Calculated properties

CdSe (P6$_3$mc, no. 186), wurtzite, (0001)[2-1-10] shear, all other stress components relaxed / r2SCAN / distance between the Cd-Se neighbours that the load stretches most (at 17.5% shear strain): 2.679 Å / distance between the Cd-Se neighbours that the load stretches most (at 21% shear strain): 2.687 Å / distance between the Cd-Se neighbours that the load stretches most (at 24.5% shear strain): 2.695 Å / distance between the Cd-Se neighbours that the load stretches most (at 28% shear strain): 2.704 Å / distance between the Cd-Se neighbours that the load stretches most (at 31.5% shear strain): 2.713 Å